crystal & symmetry & system & method & remark & result & expt. \\
\hline
W2MoCrN4 & P-6m2 & - & hybrid DFT (HSE06) & - & density of electronic states g(E) within roughly 0.2 eV on either side of the Fermi level 0.396 states/eV per atom & - \\
rhombohedral double perovskite Ba2BiTaO6 & - & Bi-site Pd (PdBi), 1 out of 4 & DFT (LDA) & doubtful: it includes the strain energy of another functional's geometry & substitutional energy 2.51 eV & - \\
cubic Sr2OsH6 & Fm-3m, No. 225 & (110) face, 8.0 Å thick film & BLYP & - & CBM depth below vacuum 2.08 eV & - \\
triclinic MnTiVSe4 & P1, No. 1 & Ti-site Cd (Cd_Ti), 1 out of 4 & r²SCAN+rVV10 & - & net spin magnetisation per cell 0.000 μB; largest local spin magnetic moment μ_spin 4.475 μB & - \\
triclinic Ge15C & P1, No. 1 & neutral Ge-site vacancy (VGe) (site 2 of 15), Ge-rich environment, 32 atoms per supercell & PET-OMAD-S (machine-learned potential) & - & formation enthalpy 2.46 eV & - \\
hexagonal RuCo2Ni & P-6m2, No. 187 & (11-20) face, 7.7 Å thick film & DFT-PBEsol & - & workfunction 4.55 eV & - \\
monoclinic Zr8N2O3 & C2/m, No. 12 & Zr-site Hf (HfZr) (next to 1 N and 3 O), 1 out of 16 & DFT (r2SCAN) & - & density of electronic states g(E) within roughly 0.4 eV on either side of the Fermi level 0.396 states/eV per atom & - \\
beta-V2O5 & P2_1/m, No. 11 & vanadium-site Li (Li_V) (4-fold site), 1 out of 8 & HSE06+D3(BJ) & doubtful & computed maximum gap around the Fermi energy 1.006 eV & undoped V2O5 (Pmmn): band gap = 2.2 eV \\